Calculated properties

- RbInTe2 (space group I4/mcm): r2SCAN+rVV10 net magnetic moment μ 0.0 μB per atom
- Li4Ti4NbVF30 (space group I41/a): r2SCAN+rVV10 volume 13 Å^3/atom
- Cr4F11 (space group C2/c): r2SCAN+U volume 13 Å^3/atom
- ordered PdIn0.5Ga0.5 (space group P63/mmc): DFT-r2SCAN heat of formation -0.6 eV atom⁻¹
- KSiBO4 (space group P31c): DD-r2SCANH computed band gap 9.6 eV
- pyrochlore Nd2Zr2O7: DFT-r2SCAN (remark: 4f levels left out) computed band gap 4.1 eV
- EuB2O3F2 (space group P31m): r2SCANh r2SCANh band gap 3.98 eV, ΔEg (smallest vertical gap minus band gap, r²SCANh) 0.00 eV
- Ba2HfMoO6 (space group I4/mmm): r2SCAN+U volume 14 Å^3/atom
- Mn4NiRh2Pd (space group I4/mmm): DFT-r2SCAN largest atomic magnetic moment 3.90 μ_B, saturation magnetic polarisation Js 1.91 T, spin polarization ratio at the Fermi energy (absolute value) 54 %, lowest energy among non-FM spin configurations, referenced to FM 56 meV per magnetic atom
- Ta2RhIrSn2 (space group I-42d): DFT-r2SCAN volume 20 Å^3/atom
- LiAlS2 (space group Pna21): PBE0 heat of formation -1.4 eV atom⁻¹
- GdN (space group P63/mmc): DFT-r2SCAN heat of formation -1.7 eV atom⁻¹; vs lab value: GdN (rock salt, Fm-3m): formation enthalpy -331 kJ/mol
- Y2Au2In (space group P4/mbm): DFT-PBE volume 24 Å^3/atom
- NaBaInP2 (space group I-4m2): HSEsol volume 24 Å^3/atom
- BaNi2TeO6 (space group P312): r2SCAN+U net magnetic moment μ 0.4 μB per atom
- Mn6Sb2Se3 (space group R3m): r2SCAN+rVV10 largest atomic magnetic moment 4.37 μ_B, saturation magnetic polarisation Js 0.01 T, spin polarization ratio at the Fermi energy (absolute value) 6 %, lowest energy among non-FM spin configurations, referenced to FM -122 meV per magnetic atom